First-principles data

PET-OMAD-S (machine-learned potential) run on rutile-type IrO2, -4.5% biaxial strain in the (001) plane, other dimensions held finished: strain energy = 89.77 meV atom⁻¹, half-trace of the in-plane stress tensor (compression negative) = -33.95 GPa
r²SCAN run on w-InN, -3% biaxial strain in the (10-10) plane finished: strain energy = 20.61 meV atom⁻¹, half-trace of the in-plane stress tensor (compression negative) = -6.879 GPa
GGA-PBE run on AlN (space group F-43m), -0.8% biaxial strain in the (001) plane finished: strain energy = 1.192 meV atom⁻¹, half-trace of the in-plane stress tensor (compression negative) = -2.266 GPa
MACE-MPA-0+D3(BJ) (machine-learned potential) run on Ta2O5 (space group Cmmm), -1.6% biaxial strain in the (001) plane finished: strain energy = 12.21 meV atom⁻¹, half-trace of the in-plane stress tensor (compression negative) = -9.054 GPa
MACE-MPA-0 (machine-learned potential) run on GaInS3 (space group R-3), -1.5% uniaxial strain along [0001] finished: strain energy = 1.471 meV atom⁻¹, σ_uniaxial (tensile > 0) = -1.516 GPa
GGA-PBE run on WNbSi4 (space group Amm2), +2.4% biaxial strain in the (010) plane, other dimensions held (remark: doubtful) finished: strain energy = 19.73 meV atom⁻¹
SevenNet-0 (machine-learned potential) run on VTi3O8 (space group C2/m), +3% uniaxial strain along [010], other dimensions held finished: strain energy = 10.57 meV atom⁻¹, σ_uniaxial (tensile > 0) = 10.21 GPa
SevenNet-0 (machine-learned potential) run on FeB-type YNi (space group Pnma), +2.25% shear strain between [010] and [001] finished: strain energy = 0.523 meV atom⁻¹, τ_shear = 0.369 GPa
PBE+D3(BJ) run on Se (space group P3121), +4.5% biaxial strain in the (0001) plane finished: strain energy = 7.483 meV atom⁻¹, half-trace of the in-plane stress tensor (compression negative) = 1.030 GPa
DFT-LDA run on TiNbPb2O6 (space group P4/mmm), +3.6% biaxial strain in the (110) plane, other dimensions held (remark: doubtful) finished: strain energy = 39.52 meV atom⁻¹
GFN1-xTB (tight binding) run on CuPt-ordered AlGaAs2, -1.5% uniaxial strain along [1-100] finished: strain energy = 1.294 meV atom⁻¹, σ_uniaxial (tensile > 0) = -1.195 GPa
r2SCAN+rVV10 run on HfPtSe4 (space group C2/m), +1% biaxial strain in the (100) plane finished: strain energy = 1.694 meV atom⁻¹, half-trace of the in-plane stress tensor (compression negative) = 1.206 GPa